DFT-PBEsol run on V2IrC (vanadium iridium carbide) (R3m, rhombohedral), (11-20) surface plane, t_film = 8.5 Å finished: work function = 4.25 eV